Computed values

Formula & System & Functional & Remark & log10 of the rate per vacant site in s⁻¹ for barrier crossing from the gas phase, 1 Torr and 150 °C & log10 of the rate per vacant site in s⁻¹ for barrier crossing from the gas phase, 1 Torr and 250 °C & log10 of the rate per vacant site in s⁻¹ for barrier crossing from the gas phase, 1 Torr and 350 °C \\
\hline
amorphous SiO$_{2}$ bearing 1.4 free OH groups per nm² & ligand transfer O* + COF2 → O-COF* + F*, which hands F to a top Si atom (originally bonded to 4 O), periodic surface cell, 1.45 nm² in area & transition-state theory on RPBE//r²SCAN+rVV10 & not checked against measurements; one patch of a glass that a learned potential made; the site is in a strained three-membered ring; the surface is metastable, as it has a lower form & -17.0 & -13.5 & -11.2 \\